Calculated properties

When PtAlIn in P4/nmm (+2.25% uniaxial strain along [100]) is calculated with r2SCAN-L, the density of states within about 0.2 eV of the Fermi level is 0.394 states/eV per atom and the uniaxial stress, positive in tension is 2.122 GPa.

When HfTiAl in P6_3/mmc is calculated with DFT (PBEsol), the lowest optical phonon at the zone centre (negative if imaginary) is 67.20 cm⁻¹.